WC predicts that O3 Sr2 Zn1 in P-3m1, No. 164 has a theoretical band gap of 2.46 eV.

BEEF-vdW predicts that Co2 Cu6 Ni3 Pt5 in P1, No. 1 (P1 order with 62% unlike pairs) has a magnetic moment of 0.38 μB per atom.

PBEsol+D3 gives Rb2Sb2SSe3 in P1 a theoretical band gap of 1.48 eV.

EAM (force field) gives Co2AgCu2 in I4mm a shear modulus (Hill average) of 40.19 GPa, a Young's modulus (Hill average) of 109.3 GPa, an elastic constant C11 of 189.2 GPa, an elastic constant C12 of 73.56 GPa, an elastic constant C13 of 120.3 GPa and an elastic constant C33 of 163.1 GPa.